Calculations on Sn$_2$PtSrGe [No. 107] with HSE06 hybrid DFT yield a density of electronic states g(E) within roughly 0.4 eV on either side of the Fermi level of 0.244 states/eV per atom.
With GGA-PBEsol, we obtain for Sn$_2$Ta$_3$Zr [No. 42] a density of electronic states g(E) within roughly 0.4 eV on either side of the Fermi level of 0.682 states/eV per atom.
With GGA-PBEsol, we obtain for Bi$_2$AlSr [No. 123] a density of electronic states g(E) within roughly 0.4 eV on either side of the Fermi level of 0.426 states/eV per atom, a Hill shear modulus of 21.20 GPa, a Hill-averaged Young's modulus of 54.91 GPa, a stiffness matrix element C11 of 67.80 GPa, a stiffness matrix element C12 of 39.15 GPa and a stiffness matrix element C13 of 31.89 GPa.
With r2SCAN meta-GGA, we obtain for ordered Pd$_2$Al$_{1.5}$Ga$_{1.5}$ [No. 10] (1 + 1 superlattice) a calculated E$_{gap}$ of 0.00 eV.